First-principles data

We ran PET-MAD-S 1.6 (machine-learned potential) on Sc2GaAlS6 in Cm and found that its formation energy is -1.54 eV per atom.
When the H_i^0 defect in hcp Cu (calculated in a cell of 36 atoms) is calculated with LDA (VWN), the density of electronic states g(E) within roughly 0.4 eV on either side of the Fermi level is 0.312 states/eV per atom.
We ran vdW-DF-cx on the Ta2NbGe6 (001) surface in C222 (thickness t = 6.8 Å) (remark: doubtful: it includes the strain energy of another functional's geometry) and found that its γ_surf is 2.16 J/m^2.
We ran GGA-PBE on TiSnS4 in P2/m and found that its density of electronic states g(E) within roughly 0.4 eV on either side of the Fermi level is 0.199 states/eV per atom.
We ran SevenNet-0+D3(BJ) (machine-learned potential) on BaSrTe2O6 in Pm and found that its formation energy is -2.05 eV per atom.
We ran HSE06@PBE on the AlBN2 (010) surface in Cm (thickness t = 5.4 Å) and found that its valence band maximum below the vacuum level is 5.92 eV.
We ran HSE06@PBE on a two-dimensional structure of ZrSSe in P3m1 (1-layer-thick film) and found that its calculated bandgap is 1.67 eV. When ZrSSe (P-3m1) is measured, the band gap is 1.46 eV (single crystal, n-type, approximate).
When the Zr2CN (110) surface in P4/mmm (thickness t = 4.7 Å) is calculated with RPBE, the calculated bandgap is 0.00 eV.
When the PtPdSi2 (010) surface in Pmc2_1 (thickness t = 6.1 Å) is calculated with GGA-PBE, the γ_surf is 1.82 J/m^2.
When TaSn2S5Se in P3m1 is calculated with r2SCAN+D3(BJ), the density of electronic states g(E) within roughly 0.4 eV on either side of the Fermi level is 0.215 states/eV per atom.
We ran GGA-PBE on the CoNi2Al3 (010) surface in Cmmm (thickness t = 12.3 Å) and found that its density of electronic states g(E) within roughly 0.2 eV on either side of the Fermi level is 0.574 states/eV per atom and its largest atomic spin magnetic moment is 0.000 Bohr magnetons.
We ran GGA-PBEsol on ScInAl6N8 in Cm and found that its formation energy is -1.25 eV per atom.
We ran r²SCAN on the orthorhombic GdScO3 (100) surface (thickness t = 11.5 Å) and found that its largest atomic spin magnetic moment is 6.870 Bohr magnetons.
We ran GGA-PBE on the Ta2MoCo (110) surface in Fm-3m (thickness t = 6.7 Å) and found that its net magnetic moment μ is 0.07 Bohr magnetons per atom.
When AlGaAsSb in Pm is calculated with GGA-PBE, the volume per atom is 26.9 Å³/atom.
We ran GGA-PBEsol on a neutral Al-on-Ga antisite (site 1 of 2) in InGa5Al2N8 in I-4m2 (32-atom cell, from the pure elements) and found that its energy of formation is -1.73 eV.